Calculated properties

At the r2SCAN+rVV10 level, a neutral vacant Au site (VAu) in ordered Cs₀.₅K₁.₅AuSb (space group Pm) (simulation box of 32 atoms) shows a calculated widest gap near the Fermi level of 0.931 eV and a calculated gap between filled and empty levels of 0.000 eV.
At the r²SCAN level, the (110) face of RuCoGaGe (ruthenium cobalt gallium germanide) (space group F4̄3m) (slab thickness = 4.2 Å) shows a work function of 4.66 eV.